[PBEsol] Hg2PbSnS4 (space group Cmmm): atomic volume = 22.2 Å³ per atom
[HSE06] monoclinic AsBi₂O₈V (space group C2), neutral interstitial H, 24-site supercell: calculated energy separation between the highest filled and lowest empty states = 2.604 eV, total spin moment m_s of the cell = 1 μ_B, largest atomic spin magnetic moment = 0.973 μ_B